Computed values

Task: estimate the PBEsol result for Cl incorporated on the Te sublattice (ClTe) in ordered Cd0.75Hg0.25Te (P-43m, no. 215) (substituted fraction x = 1/16).
Answer: lattice constant a 6.514 Å, average nearest-neighbor distance at the 4-coordinate dopant site 2.947 Å and relative change in volume per atom 0.756 %

Task: estimate the PBE+D3(BJ) result for HfSnS2Se2 (P2/m, no. 10).
Answer: lattice constant a 5.913 Å, lattice parameter b 3.702 Å, c-axis lattice parameter 6.466 Å, volumetric mass density 6.095 g/cm3, mean nearest-neighbour (NN) spacing 2.602 Å and interaxial angle β in the conventional cell 91.77 degrees

Q: What does PBE give for SnPbSTe (R3m, no. 160)?
A: The lattice constant a is 4.387 Å and the c-axis lattice parameter is 22.09 Å.

Q: What does PBE give for ordered Cd0.25Zn0.75S0.5Se0.5 (P3m1, no. 156)?
A: The lattice constant a is 4.031 Å and the c-axis lattice parameter is 13.26 Å.